DFT results

When an O atom (bonded to 1 In, 1 Ga and 1 Zn at 1.85 to 2.08 Å) in low-density amorphous InGaZnO4 (4.75 g/cm³) (defect-free, melt-quenched sample 4) is calculated with HSE06 on r2SCAN geometries (remark: such values missed their lab check; a learned potential made the glass), the ¹⁷O quadrupolar coupling constant C_Q is 5.50 MHz.